Simulation summary

We ran PET-OMat-S (machine-learned potential) on LaNiO4 [P-1] (uniaxial strain ∥ [001]: +1%) (remark: without LO-TO splitting) and found that its top zone-centre optical mode is 818 1/cm.